Calculated properties

HSE06 hybrid DFT predicts that an oxygen–oxygen defect pair (O_{C}–O_{C}) in diamond (C) (charge +1, spin 1/2, about Cs symmetry, nucleus: C with 4 C at 1.47 to 1.55 Å, 1.47 Å from the atom with the most spin, mean of 2 alike) has an A(¹³C) principal value (smallest in magnitude) of -26.9 MHz, a ¹³C hyperfine principal value A_2 (intermediate in magnitude) of -29.9 MHz, a principal ¹³C hyperfine coupling constant of largest magnitude of -30.9 MHz and a core polarisation term of the ¹³C isotropic HFCC of 3.55 MHz.
HSE06 hybrid DFT gives a nickel-on-silicon substitution in 3C-SiC (3C polytype, charge +1, spin 1/2, about C3v symmetry, nucleus: C with 3 Si at 1.88 Å and 1 Ni at 1.93 Å, 1.93 Å from the atom with the most spin) an A(¹³C) principal value (smallest in magnitude) of 38.2 MHz, a ¹³C hyperfine principal value A_2 (intermediate in magnitude) of 38.2 MHz, a principal ¹³C hyperfine coupling constant of largest magnitude of 122 MHz and a core polarisation term of the ¹³C isotropic HFCC of -30.2 MHz.